Computed values

Formula & Space group & Theory & V/N [Å^3/atom] \\
\hline
AuAl & P4/nmm & r2SCAN & 16.7 \\